DFT results

MeOH adsorbed on hydroxylated hexagonal La2O3(0001), with 10.0 OH per nm², associative (non-dissociative) adsorption at 0.83 nm⁻² by r2SCAN+rVV10 (remark: one of several forms of this termination; the surface is metastable, as it has a lower form; a bond of the surface opens) => shortest bond from adsorbate O to surface La 2.66 Å, shortest hydrogen bond (O-H···O), adsorbate H to acceptor 1.52 Å, largest change in O–H bond distance upon adsorption 0.062 Å, largest change in C–H bond distance upon adsorption 0.005 Å, largest change in C–O bond distance upon adsorption 0.001 Å